Calculated properties

Crystal  Symmetry  Functional  Remark  Enthalpy of mixing ΔH_mix from the P4/mmm end members NbAu₂Ga and TaAu₂Ga [meV atom⁻¹]
Ta₂NbAu₆Ga₃  Cmmm, #65  r²SCAN  doubtful: the cell and its end members may not have kept one structure  -0.714